Crystal, Space group, Case, Functional, Remark, Result
MoRuGe(11-20) surface, P-6m2, film thickness 6.3 Å, HSEsol+SOC, -, theoretical band gap 0.00 eV
LaZrSbO6, P312, "nitrogen on the oxygen site, 16.7% N doping", rVV10, -, net spin moment of the cell 1 μB; largest spin moment on one atom 0.539 μB
GeSeTe, Pmm2, "sheet, 3 layers", r²SCAN+rVV10, doubtful, work function 4.62 eV
Zr6Mn7(10-11) surface, R-3m, film thickness 8.4 Å, HISS, -, theoretical band gap 0.00 eV
Ti2CrPt2CuAl2, P-4m2, -, DFT-PBEsol, -, density of states within about 0.4 eV of the Fermi level 0.518 states/eV per atom
Ta6NbCo6(10-11) surface, R-3m, film thickness 4.2 Å, DFT-HSE06, doubtful, work function 4.17 eV
Cd3Hg2S2Te3(11-20) surface, R3m, film thickness 8.8 Å, mBEEF, -, ionization potential 5.71 eV
AgCd2AlSe4(100) surface, I-42m, film thickness 15.0 Å, SCAN+rVV10, -, electron affinity 5.04 eV
Nb5VW4, P4/mmm, "(101) surface, 6.3 Å film", DFT-r2SCAN, -, density of states within about 0.2 eV of the Fermi level 1.088 states/eV per atom
HfFeNi4, R3m, -, HSE12s, doubtful: the cell isn't fully relaxed, volume 13.5 Å³ per atom
RuSbAs(010) surface, P21/c, film thickness 6.4 Å, MACE-MPA-0 (machine-learned potential), -, surface energy 1.04 J/m²
RuS, -, "neutral ruthenium vacancy in a sheet, 36-atom cell, Ru-rich growth conditions", DFT-HSE06, doubtful: it includes the strain energy of another functional's geometry, defect formation energy 1.28 eV
Ge-III(100) surface, -, H-terminated 14.8 Å slab, DFT-r2SCAN, -, theoretical smallest direct gap 1.229 eV
Ba4O3, P-43m, -, DFT-HSE06, -, theoretical widest gap near the Fermi level 1.696 eV; theoretical gap between filled and empty levels 0.441 eV
La6CN2O3, C2/m, -, DFT-HSE06, -, density of states within about 0.4 eV of the Fermi level 0.198 states/eV per atom; shear modulus (Hill average) 69.33 GPa; Young's modulus (Hill average) 175.9 GPa; Poisson's ratio (Hill average) 0.269
Ruddlesden-Popper Ba2ZrO4, I4/mmm, "In substituting for Zr, 1 in 5", DFT-r2SCAN, -, lattice constant a 4.205 Å; lattice constant c 13.44 Å; mean distance from the doped site to its 6 nearest neighbours 2.162 Å; change in volume per atom 0.160 %